Q: What does r2SCAN+rVV10 give for Pm-3m HoMg (110) with an I4/mmm WSi2 (001) overlayer?
A: The ideal work of separation (W_sep) is 3.66 J/m^2, the minimum interfacial distance is 2.69 Å and the contact potential difference (CPD) is 0.871 eV.

Task: estimate the r2SCAN+rVV10 result for I4/mmm Sm2O2Te (101) with a P-3m1 La2O3 (0001) overlayer, fit 2.
Answer: ideal work of separation (W_sep) 0.959 J/m^2, minimum interfacial distance 2.30 Å and dipole-induced potential shift at the interface 0.736 eV

Q: What does r2SCAN+rVV10 give for ZrSc2Te4 (C2/m) (partner: MgO(001), face: (1 0 0))?
A: The interfacial adhesion work with MgO(001) computed using r2SCAN+rVV10 is 0.21 J/m^2 and the r2SCAN+rVV10 wetting ratio with MgO(001) is 0.10.

Q: What does r²SCAN give for YF3 (P-3c1)?
A: The ΔHf is -4.46 eV/atom.
Experimentally, YF3 (Pnma) has a formation enthalpy of -1718.8 kJ/mol (298 K).

Q: What does r²SCAN give for Cr3Ir on amorphous Al2O3 (remark: a learned potential made the glass)?
A: The vacuum work function of the separated metal slab is 4.29 eV and the unrelaxed work of adhesion is 2.38 J/m^2.

Task: estimate the r²SCAN result for the 4H-SiC–AlN interface (remark: a learned potential made the glass).
Answer: gate dielectric density 2.82 g/cm3 and relative permittivity of the insulating film at optical frequencies 4.18

Task: estimate the r2SCAN+rVV10 result for R-3m Bi(01-12) on P63/mmc Co(10-11).
Answer: ideal work of separation (W_sep) 2.13 J/m^2, minimum interfacial distance 2.68 Å and contact potential difference (CPD) -0.749 eV

Task: estimate the r2SCAN+rVV10 result for P21/m V2O5 (001) with a R-3 MgPSe3 (0001) overlayer.
Answer: ideal work of separation (W_sep) 0.212 J/m^2, minimum interfacial distance 3.15 Å and dipole-induced potential shift at the interface -1.17 eV

Task: estimate the r2SCAN+rVV10 result for F-43m ZrCoBi (100) with a Fm-3m Ag (100) overlayer (remark: this method failed a lab check: work of separation).
Answer: ideal work of separation (W_sep) 1.92 J/m^2

Q: What does r2SCAN+rVV10 with HSE06 band edges give for the Cd (0001)–single-layer WSSe (Se side down) interface (remark: this method failed a lab check: a barrier's change between two contacts, against spectra)?
A: The electron injection barrier is 0.649 eV and the hole injection barrier is 1.28 eV.

Q: What does r2SCAN+rVV10 give for Fm-3m ZrO2 (110) with a Pnnm CuSe2 (010) overlayer?
A: The minimum interfacial distance is 2.96 Å and the dipole-induced potential shift at the interface is -0.241 eV.

Task: estimate the r2SCAN+rVV10 result for F-43m BeSe (110) with a P63/mmc V2GaC (0001) overlayer.
Answer: minimum interfacial distance 2.31 Å and dipole-induced potential shift at the interface 0.748 eV